First-principles data

Q: What does r2SCAN give for vacancy-assisted antimony migration in Nb-Al compound NbAl3 [I4/mmm] (replacing aluminum, with an aluminum-site vacancy as its partner) (remark: not checked against measurements)?
A: The vacancy–solute binding energy, positive for attraction is 0.84 eV.

Q: What does optB86b-vdW on r2SCAN geometries give for Fe migration by the vacancy mechanism in TaC [Fm-3m] (on Ta's site, paired with a vacancy of Ta) (remark: not checked against measurements)?
A: The vacancy–solute binding energy, positive for attraction is -0.06 eV.